First-principles data

| Formula | Case | Functional | Remark | Result |
|---|---|---|---|---|
| the aqueous cleavage of the Si-Si bond of SiF3-SiH2BH3⁻ (a cluster model of boron-doped silicon) by OH⁻ | 3 further explicit waters, etchant at 1 mol/L, associative path | LC-ωPBE-D3(BJ)/SMD//B3LYP-D4 | this method missed its lab check; continuum solvation is poor at so high a charge | Gibbs energy of activation at 25 °C taken as the largest increase from the reactants or any preceding minimum 139.7 kJ/mol; log10 of the reaction rate per bond in 1/s from the Eyring equation at 25 °C with 1 M etchant -11.7 |
| the aqueous cleavage of the Si-O bond of Si-OH at a corner of the cage Si4O6, whose other corners bear H (a cluster model of SiO2) by F⁻ | 3 further explicit waters, etchant at 1 mol/L, an alternative to the lowest path found, associative path | ωB97M-V/SMD//B3LYP-D4 | this method missed its lab check | Gibbs energy of activation at 25 °C taken as the largest increase from the reactants or any preceding minimum 115.5 kJ/mol |
| the aqueous cleavage of the Ge-Ge bond of Ge(OH)F2-GeH3 (a cluster model of germanium) by HF2⁻ | 3 further explicit waters, etchant at 1 mol/L, an alternative to the lowest path found, associative path | LC-ωPBE-D3(BJ)/SMD//B3LYP-D4 | this method missed its lab check; rough, as a constrained structure stands in for a saddle; ωB97M-V's barriers for Ge and SiGe are far above those from measured etch rates | Gibbs energy of activation at 25 °C taken as the largest increase from the reactants or any preceding minimum 158.0 kJ/mol |
| the aqueous cleavage of the Ga-N bond of GaCl2(H2O)-NHGa(OH)2(H2O) (a cluster model of GaN) by HCl | 3 further explicit waters, etchant at 1 mol/L, its parts already together, a path on which the metal first binds the new group | ωB97M-V/C-PCM//B3LYP-D4 | this method missed its lab check; the metal has fewer neighbors than in many solids, so may react far more easily than its film; the metal may hold too few waters; ωB97M-V's barriers on metals are below measured ones; forms with a further bridge, which can be much lower, were left out | Gibbs energy of activation at 25 °C taken as the largest increase from the reactants or any preceding minimum 61.0 kJ/mol; base-10 logarithm of the per-bond Eyring rate in s⁻¹ at 25 °C and a pre-associated etchant concentration of 1 mol L⁻¹ 2.1 |
| H3PO4-assisted hydrolysis of the Si–N bond in the silicon nitride cluster model Si(NHSiH3)(OH)2-NHSiH3 in aqueous solution | associative attack at 1 molar etchant, with 3 more water molecules included explicitly | LC-ωPBE-D3(BJ)/SMD//B3LYP-D4 | this method missed its lab check; another of the molecules may react from a side branch more easily; ωB97M-V's Si-N barriers are far below those from measured etch rates | Gibbs energy of activation at 25 °C taken as the largest increase from the reactants or any preceding minimum 50.4 kJ/mol; log10 of the reaction rate per bond in 1/s from the Eyring equation at 25 °C with 1 M etchant 4.0 |
| Si–H bond cleavage by water, assisted by aqueous NH3, in Si(SiH3)(OH)2-H (a cluster model of Si) | 1 M etchant, 3 more waters treated explicitly, associative channel, distinct from the lowest-lying path found | ωB97M-V/SMD//B3LYP-D4 | this method missed its lab check | Gibbs energy of activation at 25 °C taken as the largest increase from the reactants or any preceding minimum 71.1 kJ/mol |
| HF2⁻-induced Si–Si cleavage of SiF3-SiH2SiH3 in water (cluster model for Si) | associative attack at 1 molar etchant, with 3 more water molecules included explicitly | DLPNO-CCSD(T)/CBS//B3LYP-D4 plus ωB97M-V/SMD solvation | this method missed its lab check | Gibbs energy of activation at 25 °C taken as the largest increase from the reactants or any preceding minimum 59.1 kJ/mol; log10 of the reaction rate per bond in 1/s from the Eyring equation at 25 °C with 1 M etchant 2.4 |
| aqueous cleavage of the Si-Si bond of SiH2(NH2)-SiH3 (a cluster model of silicon-rich nitride) by water | associative route in pure H₂O, 3 explicit waters in addition to the reactants | r2SCAN-D4/SMD//B3LYP-D4 | this method missed its lab check | Gibbs energy of activation at 25 °C taken as the largest increase from the reactants or any preceding minimum 68.1 kJ/mol; log₁₀(k_TST/s⁻¹) per bond (pure H₂O, 25 °C) 0.9 |